DFT results

formula & space group & system & functional & remark & result \\
\hline
VAu5As & P4/mmm & - & HSE06 & not the ground state & near-Fermi-level density of states (DOS, window half-width ≈ 0.2 eV) 0.370 states/eV per atom; near-E$_{F}$ spin polarization 14.37 %; largest local magnetic moment (spin contribution) 2.643 μB \\
B2 CoAl & Pm-3m & - & MS2 & - & near-Fermi-level density of states (DOS, window half-width ≈ 0.2 eV) 0.352 states/eV per atom; Fermi-surface average of v$_{F}$ 2.615 10⁵ m/s \\
Fe$_{6}$PtNi & Fm$\bar{3}$m & +0.75% biaxial strain in the (110) plane & PBEsol & doubtful & near-Fermi-level density of states (DOS, window half-width ≈ 0.2 eV) 1.117 states/eV per atom; near-E$_{F}$ spin polarization -53.33 % \\
HfSnZnN & Cmcm & - & HISS & - & near-Fermi-level density of states (DOS, window half-width ≈ 0.2 eV) 0.231 states/eV per atom \\
Hf$_{5}$Au$_{3}$ & P4/mmm & - & PBEsol & - & near-Fermi-level density of states (DOS, window half-width ≈ 0.2 eV) 0.711 states/eV per atom \\
MgRuCuZn & Pmmm & +3.6% biaxial strain in the (001) plane & LDA & - & near-Fermi-level density of states (DOS, window half-width ≈ 0.2 eV) 0.525 states/eV per atom; Fermi-surface average of v$_{F}$ 3.733 10⁵ m/s; E$_{strained}$ − E$_{unstrained}$ 25.39 meV per atom; mean in-plane stress (negative in compression) 7.961 GPa \\
Nb4B2GeSe & P-6m2 & on the lattice of Nb4B2SnSe & r²SCAN & - & near-Fermi-level density of states (DOS, window half-width ≈ 0.2 eV) 0.380 states/eV per atom \\
full-Heusler MnRh$_{2}$Si & - & - & LDA & - & near-Fermi-level density of states (DOS, window half-width ≈ 0.2 eV) 0.583 states/eV per atom; Fermi-surface average of v$_{F}$ 3.436 10⁵ m/s; near-E$_{F}$ spin polarization -12.26 %; largest local magnetic moment (spin contribution) 3.382 μB \\
Hf$_{3}$Mn$_{2}$Pd & P4/mmm & +1% biaxial strain in the (110) plane & PBEsol & - & near-Fermi-level density of states (DOS, window half-width ≈ 0.2 eV) 0.595 states/eV per atom; E$_{strained}$ − E$_{unstrained}$ 2.480 meV per atom; mean in-plane stress (negative in compression) 2.475 GPa \\
SrNbO$_{3}$ & Pm$\bar{3}$m & on the lattice of SrRuO3 & PBEsol & - & near-Fermi-level density of states (DOS, window half-width ≈ 0.2 eV) 0.211 states/eV per atom \\
Ca$_{2}$PdAu$_{3}$Al$_{2}$ & P3m1 & - & HSE06 & - & near-Fermi-level density of states (DOS, window half-width ≈ 0.2 eV) 0.416 states/eV per atom \\
ZrCd$_{3}$ & Pm$\bar{3}$m & - & HSE06 & - & near-Fermi-level density of states (DOS, window half-width ≈ 0.2 eV) 0.619 states/eV per atom; Fermi-surface average of v$_{F}$ 5.392 10⁵ m/s \\
ZrRhPdAg & Pmmm & - & OFR2 & - & near-Fermi-level density of states (DOS, window half-width ≈ 0.2 eV) 0.209 states/eV per atom; Fermi-surface average of v$_{F}$ 3.951 10⁵ m/s \\
RuNi$_{2}$Pt$_{2}$Pd & P4/mmm & -2% biaxial strain in the (001) plane & r²SCAN & - & near-Fermi-level density of states (DOS, window half-width ≈ 0.2 eV) 1.244 states/eV per atom; near-E$_{F}$ spin polarization -44.70 %; largest local magnetic moment (spin contribution) 0.834 μB \\
TiPt2Al5 & I4/mmm & - & PBEsol & - & near-Fermi-level density of states (DOS, window half-width ≈ 0.2 eV) 0.307 states/eV per atom; arithmetic mean of the Voigt and Reuss shear moduli 74.04 GPa; modulus of elasticity (Hill average) 187.9 GPa; single-crystal elastic constant C11 220.2 GPa; single-crystal elastic constant C12 75.71 GPa; single-crystal elastic constant C13 98.37 GPa \\
Hf$_{2}$NbSe$_{3}$Te$_{3}$ & P3m1 & - & TM & - & near-Fermi-level density of states (DOS, window half-width ≈ 0.2 eV) 0.440 states/eV per atom \\